Computed values

* HfNiAl (space group P-62m), (10-10) surface, 5.9 Å film: PBEsol E_surf 2.5 J/m^2
* InAlCl6, Se dopant on a Cl site (SeCl) in a sheet, sublattice concentration 1/24: r2SCAN net μ_spin per cell 1 μ_B, highest spin moment of any atom 0.637 μ_B
* Hf3CN2 (space group P4/mmm), neutral N vacancy (site 3 of 3), 48-atom cell, from the pure elements: r2SCAN (remark: doubtful) defect formation enthalpy ΔH_f 3.9 eV
* Cs5CuSb2(11-20) (space group R-3m), 15.9 Å slab: PBEsol E_surf 0.2 J/m^2
* Na3Sr3As2Sb (space group P-62m): vdW-DF-cx calculated band gap E_g 0.8 eV
* In7AlPSb7 (space group Pm), Hg substituting for In (site 6 of 7), 7.14% Hg: PBEsol lattice parameter a 6.599 Å, b 5.618 Å, lattice constant c 10.98 Å, average bond length at the dopant site (10 nearest neighbors) 3.295 Å, change in cell volume per atom -0.413 %
* VTi3C3N (space group R3m), As dopant on a N site (As_N), sublattice concentration 1/4: PBEsol density of states within about 0.4 eV of the Fermi energy 0.337 states/eV per atom
* Al2S2Te (space group C2/m): HSE06+D3(BJ) calculated band gap E_g 1.3 eV
* RhPtGe(110) (space group F-43m), 6.1 Å slab: r2SCAN workfunction 5.2 eV
* CaTlTeI, Br dopant on an I site (BrI) in a sheet, sublattice concentration 1/9: HSE06 (remark: doubtful) IP 6.4 eV
* BiSeI (space group P21/m), Sn dopant on a Bi site (SnBi), 12.5% Sn doping: r2SCAN+D3(BJ) lattice parameter a 6.794 Å, b 4.205 Å, lattice constant c 7.492 Å, average bond length at the dopant site (3 nearest neighbors) 2.767 Å, change in cell volume per atom -1.178 %
* LaZrPd2 (space group P4/mmm): AM05 (remark: doubtful: it includes the strain energy of another functional's geometry) E_form -0.6 eV atom⁻¹
* Zn2SnO4(110) (space group Cmmm), 4.8 Å slab: r2SCAN conduction band minimum below the vacuum level 4.1 eV [lab value: Zn2SnO4 (Fd-3m): electron affinity = 4.33 eV]
* W4O6I5Br3 (space group P1): rev-vdW-DF2 E_form -1.4 eV atom⁻¹
* Mo3SnS7Te (space group P3m1): HSE06 density of states within about 0.4 eV of the Fermi energy 0.056 states/eV per atom
* In8Te2Se3S3, neutral Se-on-In antisite (SeIn) (site 7 of 8) in a sheet, 32-atom supercell: vdW-DF2 (remark: doubtful: the cell, or its vacuum, may be too small for this result) IP 5.1 eV